## Cr2B2C [Cmcm]
PBE results
net magnetic moment μ: 0.0 μ_B/atom

## FeZnO2 [P4/mmm]
PBEsol results
net magnetic moment μ: 1.0 μ_B/atom

## CoPtFe2 [Cmmm]
WC results
net magnetic moment μ: 1.8 μ_B/atom

## CrAuTe2 [P-3m1]
AM05 results
net magnetic moment μ: 0.8 μ_B/atom

## MoCo2 [Fd-3m]
PBE results
remark: doubtful
net magnetic moment μ: 0.6 μ_B/atom

## VTaTi2S8 [Cmm2], ε_biax = +1.5% in the (100) plane, all other strains zero
PBE results
net magnetic moment μ: 0.1 μ_B/atom

## Mn2Ba2Sb2O [P6_3/mmc], with the lattice vectors of Ba2Mn2Bi2O
r²SCAN results
net magnetic moment μ: 1.4 μ_B/atom

## CoLa3O6 [Cmc2_1]
r²SCAN results
net magnetic moment μ: 0.4 μ_B/atom

## Al2MnVB2 [Amm2]
PBE results
net magnetic moment μ: 0.1 μ_B/atom

## NiCoFe2 [P-6m2]
PBE results
net magnetic moment μ: 1.6 μ_B/atom

## TiCoLa2O6 [P4/mmm]
PBEsol results
remark: doubtful
net magnetic moment μ: 0.1 μ_B/atom

## CoTi [Pm-3m], +0.75% equibiaxial strain in (001)
PBEsol results
remark: doubtful
net magnetic moment μ: 0.4 μ_B/atom

## Mn2SbPb [P-6m2]
r²SCAN results
net magnetic moment μ: 1.8 μ_B/atom

## PtCoNiAl [P4mm]
PW91 results
net magnetic moment μ: 0.3 μ_B/atom

## sodium chromite (NaCrO2) [C2/m]
PBEsol+U results
net magnetic moment μ: 0.0 μ_B/atom

## SnZnNiFe [P4mm]
PBE results
net magnetic moment μ: 0.6 μ_B/atom